Computed values

hydroxylated anatase TiO2(001), with 4.7 terminal OH per nm², surface Ti atom (bonded to 6 O; 1.4 Å below the adsorbate-free surface's top heavy atom) beside the adsorbed product of the step O-H* + Ti(OEt)4 → O-Ti(OEt)3* + EtOH, coverage 0.78 per nm²
functional: r2SCAN ΔSCF on r2SCAN+rVV10 geometries
remark: its lab check passed, but had no case like this; the real surface's full reconstruction is left out; its calibration, in a metal, may not carry over; the product may have lower forms; less sure for a transition metal in a compound
core-level Ti 2p3/2 binding energy (from the vacuum level of the adsorbate-free surface, calibrated to one measured line): 463.11 eV